DFT results

[hybrid DFT (HSE06)] V_C near the polar-face nitrided SiO₂–4H-SiC interface, 5.8 Å into the 4H-SiC from interface 2, the C face, (000-1), of 4H-SiC against nitrided SiO2, at a site bonded to 4 Si (remark: one site in one model): total spin magnetic moment (q = +1) = 1 μB, R_min(Si-Si) across the vacancy (charge +1) = 2.94 Å, Hirshfeld spin on the main spin-bearing atom, Si, q = +1 = 0.19 μB